Formula  Space group  Method  E(VB) − E(VB−1) [eV]
CrSr4N4  Pnma  DFT (r2SCAN)  0.00